{"formula": "aqueous oxidation of the Si-Si bond of SiH2(OH)-SiH2BH3⁻ (a cluster model of boron-doped silicon) by peracetic acid", "case": "explicit solvation by 3 extra H2O, etchant conc. 1 M, nonconcerted oxidation, alternate mechanism to the lowest found", "xc": "LC-ωPBE-D3(BJ)/SMD//B3LYP-D4", "remark": "this method missed its lab check", "free energy of activation ΔG_act (25 °C, max. rise from reactants or any prior minimum) [kJ mol⁻¹]": 111.6}
{"formula": "Si–O bond cleavage in Si(OSiH3)F2-OSiH3 (a cluster model of SiO2) by F⁻ in aqueous solution", "case": "3 additional explicit water molecules, 1 M etchant, associative pathway, not the lowest path found", "xc": "LC-ωPBE-D3(BJ)/SMD//B3LYP-D4", "remark": "this method missed its lab check", "free energy of activation ΔG_act (25 °C, max. rise from reactants or any prior minimum) [kJ mol⁻¹]": 52.2}